Computed values

one adsorbed Pd atom on an Rh(111) substrate, no chemical reaction with the support by RPBE (remark: the same calculation in r2SCAN+rVV10 missed its lab check) → binding energy against the free atom (positive if bound) 2.69 eV
a single Ti adatom on bare β-Si3N4(0001), including any reaction with the surface by PBEsol (remark: the same calculation in r2SCAN+rVV10 missed its lab check; it reacts with the surface, and a lower structure may well be missing; the surface is metastable, as it has a lower form) → binding energy against the free atom (positive if bound) 8.03 eV
zinc adatom on graphene, no chemical reaction with the support by rev-vdW-DF2 (remark: the same calculation in r2SCAN+rVV10 missed its lab check) → binding energy against the free atom (positive if bound) 0.13 eV
single Re adatom on hydroxylated monoclinic HfO2(-111), with 2.3 terminal OH and 2.3 bridging OH per nm², reacted surface configurations included by r2SCAN+rVV10 (remark: this method missed its lab check; may include a change of the surface itself; it reacts with the surface, and a lower structure may well be missing) → binding energy against the free atom (positive if bound) 2.01 eV
single Re adatom on fully H-passivated 4H-SiC(0001), one H on every outermost Si atom, reacted surface configurations included by HSE06+D3(BJ)//r2SCAN+rVV10 (remark: the same calculation in r2SCAN+rVV10 missed its lab check; it reacts with the surface, and a lower structure may well be missing) → binding energy against the free atom (positive if bound) 2.92 eV
one adsorbed Re atom on the bare (100) surface of MgO, no chemical reaction with the support by rev-vdW-DF2 (remark: the same calculation in r2SCAN+rVV10 missed its lab check) → binding energy against the free atom (positive if bound) 0.95 eV
isolated Mn adatom on H-covered Ru(0001) (1 ML H, fcc sites), no chemical reaction with the support by PBEsol (remark: the same calculation in r2SCAN+rVV10 missed its lab check; rests on an intact structure that is metastable against reacting with the surface) → binding energy against the free atom (positive if bound) 3.02 eV
single Al atom adsorbed on monolayer MoSe<sub>2</sub>, no chemical reaction with the support by HSE06+D3(BJ)//r2SCAN+rVV10 (remark: the same calculation in r2SCAN+rVV10 missed its lab check) → binding energy against the free atom (positive if bound) 1.66 eV
a single In adatom on Si(111), with one CH3 on each top Si atom, unreacted with the surface by rev-vdW-DF2 (remark: the same calculation in r2SCAN+rVV10 missed its lab check) → binding energy against the free atom (positive if bound) 0.25 eV
lone indium adatom on bare cubic-phase TaN(100) with a distorted structure, no chemical reaction with the support by r2SCAN+rVV10 (remark: this method missed its lab check; the slab's magnetism may be an artefact; a soft, vacancy-free slab, unlike the real crystal) → binding energy against the free atom (positive if bound) 2.46 eV
single Zn adatom on α-cristobalite SiO2(101) with 4.9 single silanols per nm², no chemical reaction with the support by rev-vdW-DF2 (remark: the same calculation in r2SCAN+rVV10 missed its lab check) → binding energy against the free atom (positive if bound) 0.12 eV